| Formula | Space group | Case | Theory | Remark | Result |
|---|---|---|---|---|---|
| 2H-MoSe2 | P63/mmc | Ni on Mo's site | r2SCAN+rVV10 | - | net atomic charge of Ni from Bader analysis, defect charge state +1 0.43 e; net atomic charge of Ni from Bader analysis, defect charge state 0 0.38 e; net atomic charge of Ni from Bader analysis, defect charge state -1 0.38 e; net atomic charge of Ni from Bader analysis, defect charge state -2 0.37 e |
| freestanding Hf0.5Zr0.5O2 membrane with (001) faces and 6 cation layers, derived from the tetragonal P42/nmc polymorph | - | indexed using lattice parameters 3.6, 3.6 and 5.2 Å, Hf planes alternating with Zr planes, 2 exchange(s) of type O → 2 F per 26 Å² on each of the two surfaces | r2SCAN on r2SCAN+rVV10 geometries | not checked against measurements; it may have no barrier to the lower form; only metastable | surface energy γ (mean of both faces, relative to the crystal and free HF and H2O at 0 K) -1.02 J/m²; formation energy relative to bulk monoclinic P21/c and gas-phase HF and H2O at 0 K -157.2 meV per cation |
| gaseous Ru(dmae)2 | - | name: bis(2-dimethylaminoethoxo)ruthenium | binary-encounter-Bethe (BEB) theory on G0W0 levels//ωB97X-D3(BJ) | not checked against measurements; a ground state's spin is unsure | peak total electron-impact ionisation cross-section 41.5 Å²; incident electron energy at maximum ionization cross section 74 eV |
| Pd_4 cluster on the clean NiAl(110) surface | - | most stable structure located, not reacted with the substrate | r2SCAN+rVV10 | this method missed its lab check; a larger cell may hold a lower, longer shape | binding energy per atom relative to isolated adatoms (positive = bound) 0.14 eV; detachment energy of one atom to an isolated adatom 0.31 eV; E_bind per atom, free-atom reference (positive = stable) 4.36 eV; fragmentation energy into adsorbed clusters of 2 and 2 atoms 0.38 eV |
| α-cristobalite SiO2(101) with 4.9 single silanols per nm² | - | Si atom (in H2IO3Si; bonded to H, O and I, and to O of the surface) of the adsorbed product of the step O-SiH2I* + O3 → O-SiHI(OOOH)* (earlier: SiH2I2 binds at O-H and loses I as HI), coverage 0.61 per nm² | HSE06 ΔSCF on r2SCAN+rVV10 geometries | not checked against measurements; the product may have lower forms | Si 2p3/2 CLS (reference: Si bonded to 2 H and 2 I in SiH2I2 gas) 0.43 eV |
| transition structure for the gas-phase reaction of MoOCl4 with SiH3OSiOSiH3 to give MoO(SiCl(OSiH3)2)Cl3 | - | singlet path; second reactant: a molecular model of a twofold Si, which is a silylene; surface modeled: silica | ωB97X-D3(BJ) | - | d(Mo–Cl) of the breaking bond 2.39 Å; bond order (Mayer) of the Mo–Cl bond undergoing cleavage 0.88; bond-forming Mo···Si distance 2.76 Å; Mayer bond order of the incipient Mo···Si bond 0.56; bond-forming Si···Cl distance 2.88 Å; Mayer bond order of the incipient Si···Cl bond 0.17 |
| 2H-AlN | - | vacancy–Y defect pair (Vac_Al–Y_Al), charge -3, atom: Y with 5 N at 2.08 to 2.48 Å, part of the defect | HSE06 ΔSCF on r2SCAN geometries | such values missed their lab check, which had only other elements | Y 3d core-level shift with respect to Y_Al in the 0 charge state -1.53 eV |
| zinc-blende ZnS | F-43m | Si on Zn's site, with the pure elements as reservoirs | rev-vdW-DF2 with HSE06 band edges | not checked against measurements | formation energy (E_F = E_g/2) 2.00 eV; q minimizing the formation energy E_f(q) at E_F = E_g/2 above the VBM 2 e |
| Ni2Si | Pnma, no. 62 | Cl hopping between interstitial positions, ∥ [010] (fastest axis), P_Cl2 = 1 bar, hypothetical dilute solid solution with no compound formed | r2SCAN + harmonic transition-state theory | not checked against measurements; the small cell strains the interstitial, raising its energy; the small cell strains the saddle, raising its energy; an unconverged hop may be higher | log₁₀ of the permeability Φ (atoms m⁻¹ s⁻¹) at 100 °C -72.7; log₁₀ of the permeability Φ (atoms m⁻¹ s⁻¹) at 400 °C -32.5; log₁₀ of the permeability Φ (atoms m⁻¹ s⁻¹) at 800 °C -13.8 |
| the aqueous conversion of [Co(C2H4NO2)3]⁻ (octahedral, quartet, ligand bound by 3 amine N and 3 carboxyl O) to [Co(C2H4NO2)3(H2O)]⁻ (octahedral, quartet, ligand bound by 3 amine N and 2 carboxyl O) | - | balanced by liquid water; ligand, in any protonation state: glycinate | LC-ωPBE-D3(BJ)/SMD//B3LYP-D4 with no outer waters | not checked against measurements | Gibbs energy change under standard-state conditions at 25 °C 29.9 kJ/mol |
| amorphous Na2Si2O5 | - | one Ar atom, at one cell's lowest site, centred 2.82 Å from the nearest atom of the undisturbed glass, closest contact Ar to Na 2.89 Å | r2SCAN on r2SCAN+rVV10 geometries | not checked against measurements; a learned potential made the glass | solution energy (relative to the free gas, negative if bound) 0.14 eV |
| gas-phase reaction (C5H5)Ta(CO)4 + HBr → TaBr(CO)4 + C5H6 | - | - | r2SCAN-D4//ωB97X-D3(BJ) | the same calculation in ωB97M-V missed its lab check on activation energies | 298 K activation enthalpy for the singlet channel measured from the separated-reactant asymptote 123.4 kJ/mol |
| splitting of surface-bound HCOOH into surface-bound COOH and one hydrogen adatom on rhodium (111) precovered with methylcyclopentadienyl at an areal density of 1.9 nm⁻² | - | 1.57 nm² of surface per periodic cell | harmonic transition-state theory on RPBE//rev-vdW-DF2 | - | log10(k_rev/s⁻¹) at 300 °C, per site at unit coverages 4.7 |
| luzonite AlGa3As4 | P-43m, no. 215 | Bi-for-Al substitution, ordered alloy | r2SCAN with HSE06 band edges | - | zero-phonon transition energy for hole capture by the q = 0 defect 0.90 eV; relaxation energy E_rel (hole capture, initial charge 0) 0.09 eV; PL band width W(300 K) for hole capture by the 0 state 0.16 eV |
| pristine anatase TiO2(001) | - | etch step COF2(g) → COF (on 1 O and 1 Ti) + F (on 1 Ti) (COF2 breaking its C-F bond), simulation cell with a 1.28 nm² cross-section parallel to the surface | rev-vdW-DF2//r2SCAN+rVV10 | not checked against measurements; a barrierless path may exist; a higher saddle may lie on the way; the path starts from an adduct; the saddle covers only a later part of the step; the surface is metastable, as it has a lower form | activation energy E_a, referenced to the adsorbed state 0.53 eV; transition state energy with respect to the separated reactants -1.64 eV |
| Al3Pd2 | P-3m1, no. 164 | isolated 0.63 nm thick (11-20) slab, 3 atomic layers thick, [1-100] transport direction, T = 300 K | PBEsol on rescaled r2SCAN geometries | not checked against measurements | width-normalised ballistic conductance for a chemical potential shift of -0.2 eV 5.92 G₀/nm; width-normalised ballistic conductance for a chemical potential shift of -0.1 eV 5.91 G₀/nm; width-normalised ballistic conductance for a chemical potential shift of +0.1 eV 5.42 G₀/nm; width-normalised ballistic conductance for a chemical potential shift of +0.2 eV 4.84 G₀/nm |
| Mo3Si | Pm-3n | Cr on Si's site, rich limits set by the pure elements or spontaneous vacancies, ignoring other compounds | RPBE on r2SCAN geometries | not checked against measurements | defect formation energy of dissolved Cr, Mo-rich chemical potentials, bulk Cr reference 0.64 eV; defect formation energy of dissolved Cr, Si-rich chemical potentials, bulk Cr reference 1.87 eV |
| α-Al2O3 | R-3c, no. 167 | Zr–Cl defect pair (Zr_Al–Cl_O), charge +1, spin 1/2, about C1 symmetry, nucleus: Zr with 5 O at 2.01 to 2.27 Å and 1 Cl at 2.39 Å, part of the defect and with the most spin | r2SCAN on HSE06 geometries | not checked against measurements | C_Q(⁹¹Zr) -70.8 MHz |
| hydroxylated (-111) surface of monoclinic HfO2 (2.3 terminal OH/nm², 2.3 bridging OH/nm², 2.3 H2O/nm²) | - | C atom (bonded to H and 2 C; one of 5 alike) of intact adsorbed aniline, at a coverage of 0.76/nm² | HSE06 ΔSCF on r2SCAN+rVV10 geometries | its lab check passed, but had no case like this | C 1s binding energy (referenced to the vacuum level of the adsorbate-free surface, calibrated to one measured line) 289.92 eV |
| Ge(100)-(2×1):H (one H on each dimer atom) with 1.6 H per nm² replaced by F | - | simulation cell with a 1.28 nm² cross-section parallel to the surface | rev-vdW-DF2//r2SCAN+rVV10 | r2SCAN+rVV10 missed its lab check on level shifts | vacuum level offset between the modified and unmodified surfaces (modified minus unmodified), referenced to the bulk-like region of the slab 0.57 eV |
| AlI adsorbed on Al/Cu-terminated η2-CuAl(001) (axes b < c < a) | - | - | r2SCAN+rVV10//rev-vdW-DF2 | the same calculation in rev-vdW-DF2 missed its lab check on binding energies | harmonic Gibbs free energy of adsorption at 10 Pa and 200 °C -1.14 eV; harmonic Gibbs free energy of adsorption at 10 Pa and 300 °C -0.90 eV; harmonic Gibbs free energy of adsorption at 10 Pa and 400 °C -0.66 eV |
| NH2/NH-terminated amorphous Si3N4 (4.3 NH2/nm², 4.3 NH/nm²) | - | band of the symmetric N-H stretch of weakly hydrogen-bonded NH2 bonded to Hf and Si (mixed with the symmetric N-H stretch of weakly hydrogen-bonded NH2 bonded to Si; one mode per cell) at the reacting site after the step N-H* + HfCl4 → N-HfCl3* + HCl, cell covering 1.2 square nanometres | r2SCAN+rVV10 | one small patch, and a learned potential made the glass; the product may have lower forms | mean bond length ⟨r⟩ of the stretching bonds 1.016 Å; Cartesian harmonic force constant k coupling the two atoms along their bond 40.2 eV/Å²; participation of the named motion in the band 76 %; hydrogen-bonded H···N separation 2.32 Å |
| bare TiN(100) | - | ordered monolayer of the phosphonic acid C11H25O4P (R-PO(OH)2 → RPO3H* + ½ H2, R = 11-hydroxyundecyl), 4.48 molecules per nm², 2 per cell | rev-vdW-DF2 | this kind of calculation missed its lab check; such changes were mostly too negative | Φ_coated − Φ_uncoated 0.87 eV |
| H-containing amorphous SiBCN (8 at.% H, simulated as Si28B24N54C8H10) | - | reaction B-N + HBr → B-Br + H-N of one molecule with one B-N bond, at one B–N bond of 1.45 Å, chosen for a low-energy transition state, attacked B 3-coordinate in N, leaving N bonded to 1 H and 2 B at 104° and 118° to the bond, post-reaction structure | r2SCAN+rVV10 | the glass is a bond-switching model; the molecule splits at another bond first; the attacked bond doesn't fully break | net Bader charge of the boron atom under attack 2.16 e; Bader charge on the leaving N atom -1.77 e; Bader charge on the Br atom of the molecule -0.59 e; Bader charge of the transferred hydrogen 0.45 e |
| a Ga vacancy near the interface of pseudomorphic Al0.25Ga0.75N on GaN(0001) | - | 4.2 Å into the GaN from interface 2, the N face, (000-1), of GaN against Al0.25Ga0.75N, at a site bonded to 4 N | HSE06 | one site in one model; the defect moves or rebonds away from this site; includes a wider rearrangement of the stack; this method missed its lab check | E(+4/+3) − E_V, with E_V of GaN 0.16 eV; thermodynamic transition level (+4/+3), energy below the conduction band edge of GaN 3.05 eV; E(+4/+3) − E_V, with E_V of Al0.25Ga0.75N 0.33 eV; thermodynamic transition level (+4/+3), energy below the conduction band edge of Al0.25Ga0.75N 3.38 eV; E(+3/0) − E_V, with E_V of GaN 0.85 eV; thermodynamic transition level (+3/0), energy below the conduction band edge of GaN 2.36 eV |
| C on Ga's site with added H near the interface of Al2O3 on GaN(0001) | - | at a depth of 1.3 Å in GaN, measured from interface 1 between its Ga face (0001) and Al2O3 | TASK | one site in one model; the passivant doesn't stay bonded at the defect; includes a wider rearrangement of the stack; the same calculation in HSE06 missed its lab check | E(0/-2) − E_V, with E_V of GaN 3.04 eV |
| monolayer NbOCl2 (NbOI2 type) | - | -2% equibiaxial strain, relaxation seeded with a polar structure | r2SCAN+rVV10 | this method missed its lab check; it has no polar well | polar metal displacement d_M along the metal–oxygen chain 0.001 Å |
| cubic BN | - | interstitial Fe, q = +1, spin S = 1/2 | r2SCAN | - | distance between Fe and its 5th closest N neighbour 1.98 Å; distance between Fe and its 6th closest N neighbour 2.00 Å |
| intermediate in the aqueous cleavage of the Si-Br bond of Si(SiH3)3-Br (a cluster model of silicon after a halogen's etch) by F⁻ | - | 2 further explicit waters, etchant at 1 mol/L, associative path; at this point: adduct | ωB97M-V/SMD//B3LYP-D4 | - | Wiberg bond order between the central Si and the leaving Br 0.23; IAO charge on the central Si atom 0.46 e; intrinsic atomic orbital (IAO) charge of the departing bromine -0.71 e; new-bond Si–F Wiberg index 0.47 |
| Pt on Zr's site in amorphous Zr41Si11N48 | - | mean over sites | RPBE on r2SCAN geometries | not checked against measurements; a learned potential made the glass | E_sub (vs. bulk Pt and bulk Zr) 2.65 eV |
| vitreous LaAlO3 | - | reaction Al-O + H2S → Al-SH + H-O of one molecule with one Al-O bond, at one 1.8 Å bond picked for a low transition state and for a low product, with the attacked Al bonded to 4 O, and the leaving O to 1 Al and 2 La at angles of 105° and 107° to the bond | PBE0-D3(BJ) on r2SCAN+rVV10 geometries | the same calculation in r2SCAN+rVV10 missed its lab check on reaction energies; a learned potential made the glass; other bonds change too; the search is unsure in glasses with a metal; the molecule falls apart with no barrier; the attacked bond doesn't fully break; includes a lasting rearrangement of the glass | reaction energy ΔE referenced to the isolated molecule and the bare glass, negative if favorable -0.26 eV |
| pristine Si0.5Ge0.5(100) with buckled dimers in a p(2×2) arrangement | - | O atom (in OH; bonded to H, and to Si of the surface) of reacted H2O2 (split into OH (on Ge and Si) and OH (on Si)), at a coverage of 0.82/nm² | HSE06 ΔSCF on r2SCAN+rVV10 geometries | one random arrangement of the alloy; other products may be lower | O 1s binding energy (referenced to the vacuum level of the adsorbate-free surface, calibrated to one measured line) 537.05 eV |